1. CrSCl in Pmmn, sheet, 1 layer: PBEsol+SOC ionisation energy 6.14 eV
2. Ni5GeS2 in I4/mmm, #139, freestanding sheet, 2-layer slab: r²SCAN computed band gap E_g 0.00 eV
3. vanadium tetraphosphide in C2/m, #12: r²SCAN unit cell dimension a 9.979 Å, lattice parameter b 3.205 Å, unit-cell parameter c 5.136 Å, density 3.735 g cm⁻³, ⟨d_NN⟩ 2.241 Å, interaxial angle β in the conventional cell 108.8 °
4. SrYO4 in C2/m: HSE06 (remark: doubtful: it relaxed to a cell whose proportions differ from the given one's by over 8%) average volume per atom 15.4 Å3/atom
5. Cd5Se3Te2 in Imm2, #44: PBEsol (remark: doubtful: the gap is so narrow that the bands may be inverted) directionally averaged hole effective mass (harmonic mean) 0.108 mₑ
6. SrMg5P4 in P-3m1, #164, neutral P vacancy (7-fold site), 40 atoms per supercell: DSH (remark: doubtful: the k-mesh, or the interpolation on it, may be too coarse) computed max. energy gap near E_F 0.908 eV, computed ε(lowest unoccupied) − ε(highest occupied) 0.000 eV, total magnetization of the cell 0.500 μ_B, maximum site-projected spin moment 0.018 μ_B
7. NaScP2S6 in Fdd2, #43: r²SCAN unit cell dimension a 8.273 Å, lattice parameter b 11.27 Å, unit-cell parameter c 21.77 Å
8. Co2PdPt in P-1, #2: PBEsol magnetic moment 1.11 μB/atom